- potassium tantalum niobium oxide K₄Ta₃NbO₁₂ (Im3̄m, No. 229), neutral niobium-on-tantalum antisite defect, 40-atom cell, from the pure elements: vdW-DF-C09 (remark: doubtful: it includes the strain energy of another functional's geometry) energy of formation 0.8 eV
- potassium sodium aluminum silicide KNaAl₂Si₂ (P4mm, No. 99), neutral missing sodium atom, 48-atom cell, from the pure elements: mBEEF (remark: doubtful: it includes the strain energy of another functional's geometry) energy of formation 0.9 eV
- zirconium tantalum aluminum carbide Zr₃Ta₃Al₂C₄ (P3m1, No. 156), neutral missing carbon atom (site 4 of 4), 36-atom cell, from the pure elements: DFT-r2SCAN energy of formation 2.7 eV
- Ta₂W₂S₇Te (P1, No. 1), neutral missing tungsten atom (6-fold site), 24-atom cell, from the pure elements: rVV10 (remark: doubtful: it relaxed to a cell whose proportions differ from the given one's by over 8%) energy of formation 4.1 eV
- MgCuP (F-43m), neutral P vacancy, 24-atom cell, from the pure elements: SCAN (remark: doubtful: it includes the strain energy of another functional's geometry) energy of formation 1.9 eV
- InGa4AlN6 (R3), neutral In-on-Ga antisite (site 1 of 2), 24-atom cell, from the pure elements: DFT-PBEsol energy of formation 1.4 eV
- intermetallic Ti₄RhPd (P4/mmm, No. 123), neutral missing titanium atom (next to 1 Pd, 4 Rh and 9 Ti), 54-atom cell, from the pure elements: DFT-PBEsol (remark: doubtful) energy of formation 3.4 eV
- titanium aluminum arsenide Ti₆AlAs₂ (P31m, No. 157), neutral missing arsenic atom, 27-atom cell, from the pure elements: DFT-PBEsol energy of formation 4.2 eV
- intermetallic HfPt₆Ag (P4/mmm, No. 123), neutral missing hafnium atom, 32-atom cell, from the pure elements: PET-OMat-S (machine-learned potential) energy of formation 5.5 eV
- scandium copper telluride Sc₆CuTe₂ (P6̄2m, No. 189), neutral copper-on-tellurium antisite defect, 27-atom cell, from the pure elements: SCAN (remark: doubtful: it includes the strain energy of another functional's geometry) energy of formation 2.9 eV
- HfTaS₂Se₂ (P3m1, No. 156), neutral selenium-on-sulfur antisite defect (next to 3 Ta), 24-atom cell, from the pure elements: PET-OMat-S (machine-learned potential) (remark: doubtful: it includes the strain energy of another functional's geometry) energy of formation 0.3 eV
- indium gallium tin oxide In₂Ga₂SnO₈ (C2/m, No. 12), neutral missing oxygen atom (next to 3 Ga and 1 In), 39-atom cell, from the pure elements: SevenNet-0 (machine-learned potential) (remark: doubtful: it relaxed to a cell whose proportions differ from the given one's by over 8%) energy of formation 3.2 eV
- Mo₃SnS₆Se₂ (P3m1, No. 156), neutral selenium-on-molybdenum antisite defect (site 1 of 3), 36-atom cell, from the pure elements: rVV10 energy of formation 4.7 eV
- intermetallic Ag₂Sn (P6̄2m, No. 189), neutral missing silver atom (13-fold site), 27-atom cell, Sn-rich: DFT-r2SCAN energy of formation 0.1 eV
- barium tin oxide BaSn₂O₃ (C2, No. 5), neutral missing barium atom (4-fold site), 36-atom cell, from the pure elements: DFT-HSE06 (remark: doubtful: it includes the strain energy of another functional's geometry) energy of formation 7.2 eV
- Pt₄SSe₂Te₅ (P3m1, No. 156), neutral missing selenium atom (site 2 of 2), 36-atom cell, from the pure elements: optB88-vdW (remark: doubtful: it includes the strain energy of another functional's geometry) energy of formation 1.8 eV
- intermetallic Pt₄NiCu₁₁ (Fmmm, No. 69), neutral platinum-on-copper antisite defect (site 5 of 5), 32-atom cell, from the pure elements: DFT-r2SCAN energy of formation 0.1 eV
- intermetallic In₆Ga (C2/m, No. 12), neutral hydrogen in an interstitial position, 28-atom cell, In-rich: DFT-HSE06 (remark: doubtful: it includes the strain energy of another functional's geometry) energy of formation 0.8 eV
- V3WMn4 (Pmmm), neutral Mn-on-V antisite (8-fold site), 32-atom cell, from the pure elements: DFT-PBEsol energy of formation 0.9 eV
- BaPd2Ag4 (I4/mmm), neutral Pd vacancy, 28-atom cell, from the pure elements: DFT-HSE06 (remark: doubtful: it includes the strain energy of another functional's geometry) energy of formation 1.7 eV
- Nb2Sn2S7Se (P3m1), neutral Nb vacancy (next to 3 S and 3 Se), 36-atom cell, from the pure elements: BEEF-vdW (remark: doubtful: it includes the strain energy of another functional's geometry) energy of formation 3.8 eV
- strontium lanthanum indium telluride Sr₂LaInTe₄ (P2/m, No. 10), neutral missing indium atom, 32-atom cell, from the pure elements: MACE-MPA-0+D3(BJ) (machine-learned potential) energy of formation 0.3 eV
- Ga3Al5P2As6 (R3m), neutral As vacancy (site 3 of 6), 48-atom cell, from the pure elements: DFT-HSE06 (remark: doubtful: it includes the strain energy of another functional's geometry) energy of formation 3.9 eV
- Au7AgGa2Sb2 (I4/mmm), neutral Sb vacancy, 24-atom cell, from the pure elements: DFT-HSE06 (remark: doubtful: it includes the strain energy of another functional's geometry) energy of formation 0.4 eV
- magnesium copper silicide MgCu₆Si₂ (P4/mmm, No. 123), neutral missing silicon atom, 36-atom cell, from the pure elements: DFT-r2SCAN energy of formation 1.3 eV
- intermetallic Sc₂CoAl₈ (P4/mmm, No. 123), neutral aluminum interstitial, 33-atom cell, from the pure elements: DFT-HSE06 (remark: doubtful: it includes the strain energy of another functional's geometry) energy of formation 1.8 eV
- lanthanum arsenide LaAs₅ (P2₁/m, No. 11), neutral missing arsenic atom (3-fold site), 36-atom cell, As-rich: SevenNet-0 (machine-learned potential) (remark: doubtful: it relaxed to a cell whose proportions differ from the given one's by over 8%) energy of formation 0.4 eV
- Y3PtAl3Si2 (P-62m), neutral Y vacancy, 27-atom cell, from the pure elements: optB88-vdW (remark: doubtful: it includes the strain energy of another functional's geometry) energy of formation 2.5 eV
- scandium indium gallium nitride ScInGaN₃ (C2, No. 5), neutral missing gallium atom (site 1 of 2), 36-atom cell, from the pure elements: DFT-PBEsol energy of formation 4.9 eV
- intermetallic Sr₂Rh₄AgSn₃ (P4̄m2, No. 115), neutral missing rhodium atom (site 1 of 3), 30-atom cell, from the pure elements: PET-MAD-S 1.6 (machine-learned potential) energy of formation 0.8 eV
- TiPt6Sn (P4/mmm), neutral Ti-on-Sn antisite, 32-atom cell, from the pure elements: optPBE-vdW (remark: doubtful: it includes the strain energy of another functional's geometry) energy of formation -2.1 eV
- niobium rhodium silicide NbRh₅Si (P4/mmm, No. 123), neutral missing silicon atom, 28-atom cell, from the pure elements: PET-OMat-S (machine-learned potential) energy of formation 4.0 eV